Simulation summary

Task: estimate the DFT (LDA) result for a 2D slab of SnPS3 [R-3] (2-layer slab).
Answer: effective mass of electrons 0.76 m_0

Q: What does HSE06+D3 give for a 2D slab of SnZrBr6 [C2/m] (2-layer slab) (remark: doubtful)?
A: The effective mass of electrons is 0.68 m_0.

Task: estimate the HISS+SOC result for Bi2SeO6 [Ccce].
Answer: effective mass of electrons 0.60 m_0

Q: What does DFT (r2SCAN) give for BaCaAuO2Cl [P2/m]?
A: The effective mass of electrons is 0.64 m_0.